Simulation summary

With HSE06 with spin-orbit coupling, we obtain for KNa5As2 (Immm) an Eg,dir − Eg (HSE06+SOC) of 0.00 eV and an Eg(HSE06) − Eg(HSE06+SOC) of 0.04 eV. With HSE06, we obtain for Cu7InAl6O14 (P6_3/m) a calculated E_gap with SO coupling of 3.16 eV. Calculations on Ag7Cu8InAl16S32 (Cm) with r²SCANh yield a total magnetic moment per atom of 0.00 μB per atom. With r²SCAN+rVV10, we obtain for LaPt6 (R-3m) a compression modulus of 204 GPa. Calculations on a GaCr2O5(110) slab (Cmcm) with r²SCAN+rVV10 yield a work function Φ of 5.17 eV. Calculations on GeSi6C7 (R3) with r2SCAN yield a compression modulus of 222 GPa. Calculations on RbNdO2 (R-3m) with r2SCAN yield a donor level depth EC − ED (hydrogenic model) of 55.56 meV, an aB* of a hydrogen-like donor of 8.0 Å and an effective static dielectric constant seen by a point charge of 16.4. With r²SCAN+U, we obtain for a V2O5(001) slab (P4/n) (on: anion) an anion-site hydrogen adsorption energy ΔE_ads of -0.60 eV. With r2SCAN, we obtain for Zr2Fe2GeSi (Pmn21) a ΔHf of -0.66 eV per atom. Calculations on a Zn2AuAlTe4(102) slab (I-42m) with r2SCAN yield a surface formation energy of 0.27 J m-2. With r²SCAN+U, we obtain for MgNiTi2O6 (R3) a ΔHf of -2.87 eV per atom. With r²SCAN+rVV10, we obtain for ZnBe4Se5 (P2_1) an atomic volume of 18.0 Å³/atom. Calculations on Bi3SbS6 (P2_1/m) with r²SCAN+rVV10 yield a mass per unit volume of 6.06 g/cc, an E_compound − E_competing phases of 24 meV atom⁻¹ and an E_coh of 3.29 eV per atom. Calculations on LiSr2AlAs2Se (P2/m) with DD-r²SCANH with spin-orbit coupling yield a DD-r2SCANH minimum direct gap minus fundamental gap of 0.00 eV. With r²SCAN+rVV10, we obtain for Se5S (C2) an atomic volume of 26.5 Å³/atom. With r2SCAN, we obtain for Co2AlGe (Pmma) a total magnetic moment per atom of 0.34 μB per atom.